Computed values

With rev-vdW-DF2//r2SCAN+rVV10, we obtain for a rearranged form of amorphous InGaZnO4 with OH, after replacing 1.7 OH per nm² by Cl (1.16 nm² cell) (remark: one patch of a glass that a learned potential made) a vacuum level shift relative to the unmodified surface, referenced to the electrostatic potential deep in the slab of 0.61 eV.

Calculations on the reaction Ru(Me-amd)(CO)2* → Ru(Me-amd)(CO)* + CO* on Al-terminated RuAl(100) (Me-amd: N,N'-dimethylacetamidinate) with rev-vdW-DF2 (remark: this method puts whole depositions too far uphill) yield an energy of reaction with all species adsorbed separately of 0.71 eV.

Calculations on a Ga atom (bonded to 4 O; 2.36 Å from the defect) at interstitial H (charge +1; as a hydroxyl; nearest metals Ga at 2.4 Å, Ga at 2.6 Å, Ga at 2.6 Å, Ga at 2.8 Å and Ga at 3.4 Å) in a-Ga-Zn-O (cation ratio Ga:Zn = 5:1) with LAK on r2SCAN geometries (remark: such values missed their lab check; a learned potential made the glass; includes a lasting rearrangement of the glass) yield a NQCC C_Q for Ga-71 of -18.4 MHz.

With ωB97M-V//ωB97X-D3(BJ), we obtain for gaseous Co(CO)(NO)⁺ (cation of: carbonyl(nitrosyl)cobalt) (remark: spin-contaminated) a spin degeneracy of the electronic ground state of 2.

With r2SCAN, we obtain for Sc on In's site in bixbyite In2O3 [Ia-3] (C2-symmetric In site, neutral) a Sc off-centering distance d_off of 0.00 Å.

Calculations on polar orthorhombic (Pca21) Hf0.5Zr0.5O2 with V on 12.5% of the cation sites and compensating vacancies on 3.12% of the cation sites (stress-free, one quasi-random Zr14Hf13V4O64 cell) with HSE06 (remark: not checked against measurements; the polar phase is strongly distorted) yield a mean electronic dielectric constant of 4.63.

With PBE0-D3(BJ) on r2SCAN+rVV10 geometries, we obtain for the reaction Si-O + H2 → Si-H + H-O of one molecule with one Si-O bond in amorphous organosilicate dielectric (SiCOH) containing one -CH3 group per silicon atom (simulated as Si22C22O33H66) (attack on Si bonded to 2 O and 2 C, cleaving one typical 1.64 Å bond to O that bridges 2 Si at 149°) (remark: the glass is a bond-switching model) a computed zone-center band gap of the bare supercell before adding the molecule of 7.66 eV, a computed E_g (supercell, Γ, pre-reaction complex) of 7.73 eV, a computed E_g (Γ point, TS) of 7.12 eV and a computed Γ-point band gap of the product supercell of 7.76 eV.

Calculations on the gas-phase reaction ZrCl3(OiPr) → ZrCl2(OiPr) + Cl with a collision-limit estimate on PBE0-D3(BJ) (remark: not checked against measurements) yield an upper bound on log10(k∞/s⁻¹) at 200 °C of -36.3, an upper bound on log10(k∞/s⁻¹) at 300 °C of -27.0 and an upper bound on log10(k∞/s⁻¹) at 400 °C of -20.4.